Calculated properties

Q: What does SevenNet-l3i5 (machine-learned potential) give for monoclinic AgAuBa (C2/m, #12) (remark: without LO-TO splitting)?
A: The maximum zone-center phonon frequency (no LO-TO splitting) is 117 cm^-1.

Task: estimate the GFN1-xTB (tight binding) result for rhombohedral In$_7$P$_5$Sb$_2$ (R3m, #160) (remark: without LO-TO splitting).
Answer: maximum zone-center phonon frequency (no LO-TO splitting) 337 cm^-1

Task: estimate the MACE-MPA-0 (machine-learned potential) result for trigonal CrF$_6$Pt (P$\bar{3}$1c, #163) (remark: without LO-TO splitting).
Answer: maximum zone-center phonon frequency (no LO-TO splitting) 515 cm^-1

Q: What does PBEsol give for tetragonal AlCuMg$_2$S$_4$ (I$\bar{4}$2m, #121) (remark: without LO-TO splitting)?
A: The maximum zone-center phonon frequency (no LO-TO splitting) is 420 cm^-1.

Q: What does rVV10 give for orthorhombic C$_2$Cl$_4$N$_3$P (Cmcm, #63) (under 8 GPa pressure) (remark: without LO-TO splitting)?
A: The maximum zone-center phonon frequency (no LO-TO splitting) is 1522 cm^-1.

Task: estimate the LDA result for orthorhombic CuInNiPd (Pmmm, #47) (remark: without LO-TO splitting).
Answer: maximum zone-center phonon frequency (no LO-TO splitting) 242 cm^-1

Q: What does PET-OMat-S (machine-learned potential) give for tetragonal AgCu$_5$Nb$_2$Ti$_2$ (P4mm, #99) (remark: without LO-TO splitting)?
A: The maximum zone-center phonon frequency (no LO-TO splitting) is 271 cm^-1.

Task: estimate the PET-MAD-S 1.6 (machine-learned potential) result for tetragonal F$_5$K (I4$_1$/amd, #141) (remark: doubtful: it relaxed to a cell whose proportions differ from the given one's by over 8%; without LO-TO splitting).
Answer: maximum zone-center phonon frequency (no LO-TO splitting) 634 cm^-1

Task: estimate the PET-MAD-S 1.6 (machine-learned potential) result for monoclinic HfSb$_4$Sr$_2$Zr (P2/m, #10) (remark: without LO-TO splitting).
Answer: maximum zone-center phonon frequency (no LO-TO splitting) 176 cm^-1

Q: What does PBEsol give for MoO3 (P6/mmm) (remark: without LO-TO splitting)?
A: The maximum zone-center phonon frequency (no LO-TO splitting) is 770 cm^-1.
In experiments on MoO3 (Pnma), the highest zone-centre phonon is 996 cm⁻¹ (298 K, b_u Mo-O stretch, infrared).

Task: estimate the optB88-vdW result for CHN (I4mm) (at 4 GPa) (remark: without LO-TO splitting).
Answer: maximum zone-center phonon frequency (no LO-TO splitting) 3142 cm^-1

Task: estimate the EAM (force field) result for Pt5Au3 (R-3m) (remark: without LO-TO splitting).
Answer: maximum zone-center phonon frequency (no LO-TO splitting) 157 cm^-1

Task: estimate the PET-OMat-S (machine-learned potential) result for monoclinic PdPt$_6$ (C2/m, #12) (remark: without LO-TO splitting).
Answer: maximum zone-center phonon frequency (no LO-TO splitting) 191 cm^-1

Q: What does LDA give for cubic GaLiNiPt (F$\bar{4}$3m, #216) (remark: without LO-TO splitting)?
A: The maximum zone-center phonon frequency (no LO-TO splitting) is 466 cm^-1.

Task: estimate the PET-OMat-S (machine-learned potential) result for orthorhombic Cr$_6$Ga$_6$Mn (Immm, #71) (remark: without LO-TO splitting).
Answer: maximum zone-center phonon frequency (no LO-TO splitting) 314 cm^-1

Task: estimate the AM05 result for tetragonal Br$_4$CuGa (I$\bar{4}$, #82) (remark: without LO-TO splitting).
Answer: maximum zone-center phonon frequency (no LO-TO splitting) 255 cm^-1